DFT results

- Sc4RhPd2Au [R-3m], neutral Pd-on-Au antisite, 32-atom cell: HSEsol density of states within about 0.4 eV of the Fermi energy 0.483 states/eV per atom
- Bi₂Si₃O₉ [P6₃/m]: r²SCAN (remark: doubtful: it includes the strain energy of another functional's geometry) formation energy from the elements -2.5 eV per atom